DFT results

| Crystal | Space group | Case | Functional | Remark | Formation energy [eV] |
|---|---|---|---|---|---|
| Ni<sub>4</sub>ZrP<sub>2</sub> | P4<sub>2</sub>/mnm, tetragonal | neutral Zr-site vacancy (V<sub>Zr</sub>), 28-atom cell, from the pure elements | LDA | doubtful: it includes the strain energy of another functional's geometry | 4.15 |
| YGa6Al | P4/mmm | neutral C interstitial, 64-atom cell, from the pure elements | PBEsol | doubtful | 1.74 |
| ZnPt<sub>3</sub>Ba<sub>2</sub>Si<sub>4</sub> | P-4m2, tetragonal | neutral Zn-on-Pt antisite (Zn<sub>Pt</sub>) (5-fold site), 30-atom cell, from the pure elements | GAM | doubtful: it includes the strain energy of another functional's geometry | 1.79 |
| Ga<sub>3</sub>Zn<sub>4</sub>Ba<sub>2</sub>Si | P-4m2, tetragonal | neutral Ga-site vacancy (V<sub>Ga</sub>) (5-fold site), 30-atom cell, from the pure elements | r2SCAN+SOC | doubtful: it includes the strain energy of another functional's geometry | 1.45 |